Pd2Al3 [P-3m1] | r2SCAN meta-GGA | Fermi-level density of states D(EF) of the bulk crystal: 0.220 states/(eV atom)